Computed values

## GaLiOY2 (space group P4/mmm), (101) surface
r2SCAN results
vacuum work function: 2.58 eV